YTiS3 (space group P21/c) | DFT (r2SCAN) | Y 4d orbital occupancy per atom 1.8 | Ti 3d orbital occupancy per atom 2.7 | DOS-weighted average of E − E_F over occupied Ti 3d states -3.00 eV | S 3p orbital occupancy per atom 4.7 | DOS-weighted average of E − E_F over occupied S 3p states -3.88 eV
BaAu6Zn12 (space group R-3m) | DFT (r2SCAN) | calculated E_g (with SOC) 0.00 eV